Computed values

* Lu24Cu7MoO48 [P1]: r²SCAN+U calculated density 9.29 g/cm3, energy relative to competing phases 58 meV atom⁻¹
* MgO<sub>6</sub>Pt<sub>3</sub> [Cmmm]: r2SCAN meta-GGA shear modulus G 78 GPa, elastic modulus (E) 209 GPa
* Se<sub>3</sub>TeZn<sub>4</sub> [P-43m]: HSE06 hybrid DFT calculated minimum direct band gap 2.13 eV
* (101)-oriented Cu<sub>6</sub>In<sub>6</sub>Y surface [Immm]: r2SCAN meta-GGA surface formation energy 1.04 J/m²
* (103)-oriented Al<sub>8</sub>IrY<sub>2</sub> surface [P4/mmm]: r2SCAN meta-GGA surface formation energy 1.37 J/m²
* quadruple perovskite Cr<sub>4</sub>LaMn<sub>3</sub>O<sub>12</sub>: r²SCAN+U calculated density 5.75 g/cm3, energy relative to competing phases -13 meV atom⁻¹
* Bi<sub>3</sub>Pd [Im-3]: r2SCAN meta-GGA magnetic moment per atom 0.00 μ_B/atom
* (001)-oriented As<sub>4</sub>Ca<sub>3</sub>Pd<sub>4</sub> surface [Pmmm]: r2SCAN meta-GGA WF 2.79 eV
* (110)-oriented B2 CoTi surface: RPBE (remark: on (110), with the saddle 0.31 eV below the gas) dissociative adsorption barrier of gas-phase H<sub>2</sub>O (RPBE) 0.00 eV
* chalcopyrite InLiTe<sub>2</sub>: r²SCAN+rVV10 crystal elongation from the Wulff construction 1.12, particle flatness (Wulff model) 1, proportion of the equilibrium particle surface occupied by the dominant facet type 45 %, surface energy weighted by Wulff facet area fractions 0.45 J/m², ΔE<sub>f</sub> (5 nm particle) -0.629 eV atom⁻¹, Wulff shape sphericity Ψ 0.93
* Al<sub>8</sub>Ir<sub>2</sub>V [C2/m]: r2SCAN meta-GGA formation energy -0.51 eV atom⁻¹
* As<sub>2</sub>BaGeO<sub>8</sub> [C2/m]: r2SCAN meta-GGA atomic volume 14.0 Å³/atom